Computed values

PBEsol predicts that KLaTi2O6 (space group Amm2) (+1.2% shear strain between [001] and [100]) (remark: doubtful) has a hole mass (harmonic mean over directions) of 1.254 m_e.
r2SCAN+D3(BJ) predicts that AlGaSb$_2$ (space group Pmc2$_1$) has a hole mass (harmonic mean over directions) of 0.162 m_e.